Simulation summary

NiAg2In3 (P3m1) / r²SCAN / formation energy per atom 0.14 eV/atom
InCuSb (I4mm) / LDA (remark: doubtful: it includes the strain energy of another functional's geometry) / formation energy per atom 0.17 eV/atom
NiCuZr4 (I422) / r²SCAN / formation energy per atom -0.21 eV/atom
Ag2FeCuP2O8 (P-4) / optPBE-vdW (remark: doubtful: it includes the strain energy of another functional's geometry) / formation energy per atom -1.49 eV/atom
Ta3P4 (Immm) / rev-vdW-DF2 (remark: doubtful: it includes the strain energy of another functional's geometry) / formation energy per atom -0.68 eV/atom
Pt3AgAu (P1) / LDA (remark: doubtful: it includes the strain energy of another functional's geometry) / formation energy per atom 0.02 eV/atom
Ge2Te5 (C2/m) / BLYP (remark: doubtful: it includes the strain energy of another functional's geometry) / formation energy per atom 0.05 eV/atom
La3AsOS2 (C2/m) / MACE-MPA-0 (machine-learned potential) / formation energy per atom -2.28 eV/atom
Mg3HgS3Te (P3m1) / GGA-PBEsol / formation energy per atom -0.92 eV/atom
CoY3O (P4/mbm) / r²SCAN / formation energy per atom -1.21 eV/atom
Sn3Ge6Si5 (R3m) / GGA-PBEsol / formation energy per atom 0.09 eV/atom
Co3Ni (P-6m2) / GGA-PBEsol / formation energy per atom 0.00 eV/atom
Al3Ni4 (I4/mmm) / GGA-PBEsol / formation energy per atom -0.42 eV/atom
InAu2Sb (P4/mmm) / RPA@r2SCAN (remark: doubtful: it includes the strain energy of another functional's geometry) / formation energy per atom -0.07 eV/atom
Ru7Ta (Fm-3m) / r²SCAN / formation energy per atom -0.03 eV/atom
Ga2Zn3Ni3 (Pmmm) / GGA-PBEsol / formation energy per atom -0.25 eV/atom
Zr4Pt7Ge6 (Im-3m) / TPSS (remark: doubtful: it includes the strain energy of another functional's geometry) / formation energy per atom -0.76 eV/atom
Be4RbP3 (R-3m) / MACE-MPA-0 (machine-learned potential) / formation energy per atom -0.33 eV/atom
Hf6SiAs2 (P3) / MACE-MPA-0 (machine-learned potential) / formation energy per atom -0.76 eV/atom
ZnCdMgS3 (P63mc) / BLYP / formation energy per atom -1.16 eV/atom
Nb2Ta (Cmmm) / r²SCAN / formation energy per atom 0.00 eV/atom
CrRb2Cl2Br2 (I4/mmm) / r²SCAN / formation energy per atom -1.83 eV/atom
ScZrP2 (R-3m) / RPA@r2SCAN (remark: doubtful: it includes the strain energy of another functional's geometry) / formation energy per atom -1.55 eV/atom
RePd12 (Im-3) / HSE / formation energy per atom 0.02 eV/atom